Within PBEsol, In3GaN2SbAs in Cm (remark: doubtful: differences from other cells or methods may come from unequal k-meshes, smearings or other settings) is found to have a frequency of the highest optical mode at Γ in the computed cell of 520.8 cm⁻¹.

trigonal Ga6Se5S in P3m1 was studied in r2SCAN+D3(BJ), where its a equals 3.727 angstrom, its c-axis lattice parameter equals 23.96 angstrom, its D_calc equals 4.869 g cm⁻³, its mean NN distance equals 2.428 angstrom, its shortest Se–neighbor distance in the first coordination shell equals 2.447 angstrom and its maximum first-shell Se–neighbour separation r_max equals 2.448 angstrom.

red zinc diphosphide (-0.75% uniaxial strain parallel to [001]) was studied in r²SCAN, where its strain-induced change in total energy equals 0.374 meV/atom and its axial stress under uniaxial loading (tensile positive) equals -0.814 GPa.

magnetite (iron(II,III) oxide) in Fd-3m (at p = 20 GPa) was studied in r²SCAN, where its a equals 8.218 angstrom, its D_calc equals 5.542 g cm⁻³, its mean NN distance equals 1.906 angstrom, its shortest O–neighbor distance in the first coordination shell equals 1.866 angstrom, its maximum first-shell O–neighbour separation r_max equals 2.006 angstrom and its relative volume variation equals -8.034 %. Experimentally, Fe3O4 (magnetite, inverse spinel, Fd-3m) at ambient pressure has a density of 5.18 g/cm³. Experimentally, Fe3O4 (spinel, Fd-3m) at ambient pressure has a = 8.394 Å.

tetragonal SnPbSe2 in P4/mmm (under biaxial strain of -0.8% in the (001) plane) was studied in BEEF-vdW (remark: without LO-TO splitting), where its ω_max(Γ) equals 84 cm⁻¹.

HfAg5 in P4/mmm was studied in HSEsol, where its calculated band gap Eg equals 0.00 eV.

rhombohedral AuRuF6 in R-3 was studied in HSE06 (remark: not the ground state), where its calculated band gap Eg equals 1.84 eV.

tetragonal PdCs2H4 in P4_2/mnm (+2.4% uniaxial strain parallel to [001]) was studied in r²SCAN, where its strain-induced change in total energy equals 0.551 meV/atom and its axial stress under uniaxial loading (tensile positive) equals 0.301 GPa.

Rb2Na2MgZn3As4 in Fmm2 (at 3 GPa) was studied in HSE06, where its cell volume per atom equals 23.1 Å^3/atom.

Within DD-RSH-CAM, cubic CaBa2SeO6 in Fm-3m (lattice fixed to that of Ba2SrSeO6) is found to have a calculated band gap Eg of 5.45 eV.

Within PBEsol, tetragonal GaAu2Ti3 in P4/mmm is found to have a bulk resistivity at room temperature of 24.4 μΩ cm.

Within WC, rhombohedral RhAcH6 in R-3m is found to have a mh* (harmonic average over directions) of 0.457 m_0.